DFT results

Crystal & Space group & Functional & Remark & Result \\
\hline
Ba2Ag5Zn5 & Amm2 & r2SCAN+rVV10 & - & formation energy from the elements -0.21 eV/atom \\
ScAuAl2 & Cmcm & r2SCAN+rVV10 & - & net spin moment 0.00 μ_B/atom \\
ordered Mg0.2Hg0.8Te(1110) & I-4m2 & DFT (r2SCAN) & on (1 1 10), C next to Mg, H to Te & activation barrier Ea for CH4(ads) dissociation calculated with the r2SCAN functional 2.25 eV; r2SCAN activation energy for CH4 dissociation from the gas phase 2.103 eV; EFS(CH4 dissociation, adjacent fragments, r²SCAN) 1.97 eV; DFT-r2SCAN transition-state energy for bond cleavage in CH4 2.10 eV \\
Sr3Al2O6 & I4/mmm & DFT (r2SCAN) & - & volume 12.9 Å3/atom \\